DFT results

* dehydrated a-SiO2 (strained, exposed Si sites, 1.4 free OH nm⁻²), Si atom (bonded to 3 C and N; one of 2 alike) of intact adsorbed SiMe3(NHSiMe3), coverage 0.69 × 10¹⁴ cm⁻²: PBEsol ΔSCF on r2SCAN+rVV10 geometries (remark: not checked against measurements; one small patch, and a learned potential made the glass; the surface is metastable, as it has a lower form) core-level Si 2p3/2 binding-energy shift (relative to Si bonded to N and 3 C in gaseous SiMe3(NHSiMe3)) 1.18 eV
* bare, unpassivated (0001) surface of the α polymorph of Al2O3, Si atom (in Cl3Si; bonded to 3 Cl, and to O of the surface) of reacted SiCl4 (split into Cl3Si (on Al and O) and Cl (on Al)), coverage 0.73 × 10¹⁴ cm⁻²: PBEsol ΔSCF on r2SCAN+rVV10 geometries (remark: not checked against measurements; other products may be lower) Si 2p3/2 core-level shift with respect to Si bound to 4 Cl atoms in gaseous SiCl4 -1.30 eV
* adsorbate-free Mo(110), Si atom (bonded to 2 N and 2 C) of intact adsorbed SiMe2(NMe2)2, coverage 0.89 × 10¹⁴ cm⁻²: PBEsol ΔSCF on r2SCAN+rVV10 geometries (remark: not checked against measurements; at best metastable, as a reacted form is lower; the hole is probably overscreened in this small cell) core-level Si 2p3/2 binding-energy shift (relative to Si bonded to 2 N and 2 C in gaseous SiMe2(NMe2)2, after adding the adsorbate-free surface's work function) 0.81 eV
* bare RuAl (110) substrate, Si atom (in SiH; bonded to H, and to 2 Ru of the surface) of reacted SiH2I2 (split into SiH (on Ru), H (on Ru), I (on Ru) and I (on Al and Ru)), coverage 1.00 × 10¹⁴ cm⁻²: RPBE ΔSCF on r2SCAN+rVV10 geometries (remark: not checked against measurements; other products may be lower) EB(Si 2p3/2) + Φ(adsorbate-free surface) − EB(Si 2p3/2, Si bonded to 2 H and 2 I in SiH2I2 gas) -3.92 eV